Simulation summary

SnGe2C (space group R3m, No. 160), biaxially strained by +2% in the (0001) plane by r²SCAN+SOC => near-Fermi-level density of states (DOS, window half-width ≈ 0.2 eV) 0.048 states/eV per atom
MgAl2Si2 (space group P-3m1, No. 164) by PBEsol => near-Fermi-level density of states (DOS, window half-width ≈ 0.2 eV) 0.189 states/eV per atom, direction-averaged ω_p 2.973 eV, ab-plane unscreened plasma frequency 3.079 eV, Drude plasma energy ħω_p along the c axis 2.747 eV, orientationally averaged ρλ figure of merit 33.65 10⁻¹⁶ Ω m², resistivity–mean free path product in the basal plane 32.39 10⁻¹⁶ Ω m²
Ag2Au (space group Immm) by rSCAN => near-Fermi-level density of states (DOS, window half-width ≈ 0.2 eV) 0.257 states/eV per atom, ⟨v_F⟩ 11.98 10⁵ m/s
Sn3Si2 (space group R-3m, No. 166) by LDA => near-Fermi-level density of states (DOS, window half-width ≈ 0.2 eV) 0.035 states/eV per atom
NdGeBi (space group Cmcm, No. 63) by PBEsol+SOC => near-Fermi-level density of states (DOS, window half-width ≈ 0.2 eV) 1.780 states/eV per atom, largest single-site spin moment (m_max) 3.027 μB, maximum absolute m_orb over all atomic sites 2.243 μB
SrAg4P2 (space group R-3m, No. 166) by v2-sregTM => near-Fermi-level density of states (DOS, window half-width ≈ 0.2 eV) 0.093 states/eV per atom
Ba2SrRuSe6 (space group I4/m, No. 87) by LDA => near-Fermi-level density of states (DOS, window half-width ≈ 0.2 eV) 0.718 states/eV per atom, spin polarization ratio near the Fermi energy -31.07 %, largest single-site spin moment (m_max) 0.556 μB
VIr2Zn (space group P4/mmm, No. 123), biaxially strained by -1% in the (001) plane by AM05 => near-Fermi-level density of states (DOS, window half-width ≈ 0.2 eV) 0.763 states/eV per atom, ⟨v_F⟩ 4.997 10⁵ m/s, total energy per atom referenced to zero strain 2.149 meV per atom, mean in-plane normal stress in the tension-positive convention -2.625 GPa
Ti4MoAl (space group P4/mmm, No. 123), lattice parameters set to V4MoAl values by rev-vdW-DF2 => near-Fermi-level density of states (DOS, window half-width ≈ 0.2 eV) 1.145 states/eV per atom
GeSe2 (germanium(IV) selenide) (space group P63mc, No. 186), biaxially strained by -1.5% in the (0001) plane by r²SCAN+rVV10 => near-Fermi-level density of states (DOS, window half-width ≈ 0.2 eV) 0.190 states/eV per atom, total energy per atom referenced to zero strain 5.590 meV per atom, mean in-plane normal stress in the tension-positive convention -2.642 GPa
SrCaPt2Ga2 (space group P-3m1, No. 164), lattice parameters set to SrYPt2Ga2 values by HSE06 => near-Fermi-level density of states (DOS, window half-width ≈ 0.2 eV) 0.541 states/eV per atom
Zr2Rh6B (space group Fm-3m) by r²SCAN+D3(BJ) => near-Fermi-level density of states (DOS, window half-width ≈ 0.2 eV) 0.625 states/eV per atom
Mn3Si (trimanganese silicide) (space group Pm-3n, No. 223), lattice parameters set to Mo3Si values by LDA => near-Fermi-level density of states (DOS, window half-width ≈ 0.2 eV) 1.828 states/eV per atom, spin polarization ratio near the Fermi energy 60.37 %, largest single-site spin moment (m_max) 1.489 μB; vs expt.: unstrained Mn3Si (DO3, Fm-3m): ordered moment = 1.72 μB (for Mn, B site)
WAs2 (tungsten diarsenide) (space group C2/m, No. 12), +3% uniaxial strain parallel to [010] by HSE06 => near-Fermi-level density of states (DOS, window half-width ≈ 0.2 eV) 0.266 states/eV per atom, total energy per atom referenced to zero strain 9.280 meV per atom, axial stress under uniaxial loading (tensile positive) 5.631 GPa
Ga4PBi2Sb (space group R3m, No. 160) by HSE06 => near-Fermi-level density of states (DOS, window half-width ≈ 0.2 eV) 0.049 states/eV per atom
Ca2PdNiZn (space group Imm2, No. 44), biaxially strained by -1.5% in the (001) plane by HSE12s => near-Fermi-level density of states (DOS, window half-width ≈ 0.2 eV) 0.337 states/eV per atom, total energy per atom referenced to zero strain 2.682 meV per atom, mean in-plane normal stress in the tension-positive convention -1.435 GPa
Al2Ir (space group C2/m, No. 12) by PBEsol => near-Fermi-level density of states (DOS, window half-width ≈ 0.2 eV) 0.389 states/eV per atom, G_H 68.03 GPa, Hill-averaged Young's modulus 177.7 GPa, direction-averaged ω_p 4.723 eV, orientationally averaged ρλ figure of merit 13.63 10⁻¹⁶ Ω m², Poisson's ratio (Voigt–Reuss–Hill average) 0.306
Mg2NbRh4In (space group P4/mmm, No. 123) by r2SCAN (remark: doubtful: the average over energy may be far from the value at the Fermi level itself, and can even change the other way) => near-Fermi-level density of states (DOS, window half-width ≈ 0.2 eV) 0.261 states/eV per atom
Nb2Pt (space group I4/mcm, No. 140), biaxially strained by -0.8% in the (001) plane by MS-PBEl => near-Fermi-level density of states (DOS, window half-width ≈ 0.2 eV) 0.849 states/eV per atom, total energy per atom referenced to zero strain 3.597 meV per atom, mean in-plane normal stress in the tension-positive convention -3.805 GPa
Mg3IrAu2 (space group P4/mmm) by BEEF-vdW => near-Fermi-level density of states (DOS, window half-width ≈ 0.2 eV) 0.294 states/eV per atom
Ti2TaAl3 (space group P-3m1, No. 164) by HSE06 => near-Fermi-level density of states (DOS, window half-width ≈ 0.2 eV) 0.456 states/eV per atom
NbV2C (space group Cmcm, No. 63) by r²SCAN+SOC => near-Fermi-level density of states (DOS, window half-width ≈ 0.2 eV) 0.451 states/eV per atom
ScRhPt2 (space group P4/mmm), +1% uniaxial strain along [100] by revTPSS => near-Fermi-level density of states (DOS, window half-width ≈ 0.2 eV) 0.803 states/eV per atom, ⟨v_F⟩ 4.365 10⁵ m/s, total energy per atom referenced to zero strain 0.932 meV per atom, axial stress under uniaxial loading (tensile positive) 2.205 GPa
1T-PdSe2 (space group P-3m1), at 1 GPa by r²SCAN+D3(BJ) => near-Fermi-level density of states (DOS, window half-width ≈ 0.2 eV) 0.379 states/eV per atom, ⟨v_F⟩ 5.566 10⁵ m/s